Simulation summary

Within PBEsol+D3(BJ), triclinic KHSe3 (100) (P-1, triclinic) (18.9 Å film) is found to have an electron affinity of 3.88 eV.

Within PET-OMat-S (machine-learned potential), Sr2Ca2MgAg (P-1) is found to have an elastic Debye temperature of 136.2 K.

hexagonal SrPt4B (P6/mmm, hexagonal) was studied in r²SCAN, where its density of states within about 0.4 eV of the Fermi level equals 0.483 states/eV per atom.

Within DFT-LDA, tetragonal PtCu3 (100) (I4/mmm, tetragonal) (5.6 Å film) is found to have a density of states within about 0.2 eV of the Fermi level of 0.383 states/eV per atom.

tetragonal VZn8 (I4/mmm, tetragonal) was studied in HISS, where its volume equals 14.7 Å³/atom.

triclinic PdSeI2 (010) (P-1, triclinic) (19.0 Å film) was studied in r²SCAN, where its ionization potential equals 5.84 eV.

Within HSE, a substitutional Ba impurity at the La site (BaLa) in hexagonal LaInO3 (P6_3/mmc, hexagonal) (1 in 6) is found to have a net spin moment of the cell of 1 μB and a largest spin moment on one atom of 0.115 μB.

Pd5Au (Cmmm) was studied in HSE, where its calculated band gap equals 0.00 eV.

A film with its surfaces parallel to the (100) planes of Mg6AuGa (about 7 Å thick ({110} on the underlying tetragonal axes), with Cd for the outermost Mg) was studied in GGA-PBEsol, where its density of states within about 0.2 eV of the Fermi level equals 0.342 states/eV per atom.

Within HSE, a substitutional In impurity at the Ga site (InGa) in rhombohedral Ni2GaGeO6 (R3, rhombohedral) (1 in 4) (remark: doubtful: it includes the strain energy of another functional's geometry) is found to have a substitution energy of 0.67 eV.

tetragonal VRu4Ge3 (I4/mmm, tetragonal) was studied in PBEsol+DMFT, where its largest lasting moment of a d shell in the paramagnet equals 0.855 μB and its largest instantaneous moment of a d shell equals 1.900 μB.

Within HSE, a neutral vacancy on the As sublattice (VAs) in rhombohedral Cs4AsI (R-3m, rhombohedral) (24-atom cell, from the pure elements) (remark: doubtful: it includes the strain energy of another functional's geometry) is found to have a formation energy of 2.03 eV.

Within GGA-PBEsol, tetragonal Mn2Fe3Pd3Ni2 (110) (P4mm, tetragonal) (7.6 Å film) (remark: not the ground state) is found to have a surface energy of 2.03 J/m2.

Within r²SCAN+D3(BJ), monoclinic HfTiSe3Te (Pm, monoclinic) is found to have a density of states within about 0.4 eV of the Fermi level of 0.260 states/eV per atom.

Within r²SCAN, a neutral In-on-Sc antisite (site 4 of 4) in YSc4InN6 (P3m1) (36-atom cell) is found to have a mean outward shift of the defect site's first shell of neighbours of 0.067 Å and a largest shift of a host atom of 0.069 Å.

A neutral Bi-on-In antisite defect (BiIn) in orthorhombic InBi (Cmce, orthorhombic) (32-atom cell) was studied in GGA-PBEsol, where its density of states within about 0.4 eV of the Fermi level equals 0.561 states/eV per atom.

A neutral O interstitial (O_i) in tetragonal PtPd4Ni4 (I4/mmm, tetragonal) (27-atom cell, from the pure elements) was studied in GGA-PBEsol, where its formation energy equals 0.71 eV.

Within r²SCAN, a neutral vacancy on the Se sublattice (VSe) (site 3 of 3) in rhombohedral Cd6ZnS4Se3 (R3m, rhombohedral) (42-atom cell) is found to have a mean outward shift of the defect site's first shell of neighbours of -0.507 Å and a largest shift of a host atom of 0.516 Å.

trigonal Pt4Cu3Al3 (11-20) (P3m1, trigonal) (4.2 Å film) was studied in HSE, where its calculated band gap equals 0.00 eV.

A neutral Ga-on-P antisite defect (GaP) in orthorhombic GaAl3PAs3 (Amm2, orthorhombic) (64-atom cell) was studied in HSE, where its calculated gap between filled and empty levels equals 0.602 eV, its net spin moment of the cell equals 2 μB and its largest spin moment on one atom equals 0.328 μB.

The (100) surface of Pd8Cu2In (C2/m) (13.2 Å film) was studied in GGA-PBEsol, where its surface energy equals 1.91 J/m2.

In5GaAl2N2P6 (Cm) was studied in HSE (remark: doubtful: it includes the strain energy of another functional's geometry), where its energy of mixing from Ga3AlNP3 and In3AlNP3 in the R3m structure equals -24.26 meV/atom.

A neutral Mo-on-Pd antisite defect (MoPd) in orthorhombic Hf3Mo2Pd (Cmmm, orthorhombic) (24-atom cell, from the pure elements) was studied in r²SCAN+D3(BJ)-ATM, where its formation energy equals 1.96 eV.

Within r²SCAN, HfScMn4Al8 (P4/mmm) (remark: doubtful) is found to have a formation energy of -0.35 eV/atom.